one-shot HSE06 on r²SCAN+rVV10 orbitals and geometries run on a free-standing (001) film of 6 cation layers cut from polar orthorhombic (Pca21) Hf0.5Zr0.5O2, polar axis c, Hf and Zr in alternate planes, bare, faces named by its polarization as cut (remark: not checked against measurements) finished: energy of the crystal that it was cut from relative to the bulk monoclinic (P21/c) phase = 66.7 meV per cation
PBEsol on r²SCAN+rVV10 geometries run on substrate-free film of 5 cation planes cleaved parallel to (111) from a rhombohedral HfO2 crystal (R3), Miller indices based on a 5.1 × 5.1 × 5.1 Å unit cell, unpassivated, surfaces named according to the polarization before relaxation (remark: not checked against measurements) finished: energy of the crystal that it was cut from relative to the bulk monoclinic (P21/c) phase = 192.5 meV per cation
LDA on r²SCAN+rVV10 geometries run on unsupported (011) nanosheet comprising 5 cationic layers of orthorhombic Pbcn-ZrO2, indices in the a, b, c = 5.0, 5.6, 5.2 Å setting, adsorbate-free (remark: not checked against measurements) finished: energy of the crystal that it was cut from relative to the bulk monoclinic (P21/c) phase = 198.1 meV per cation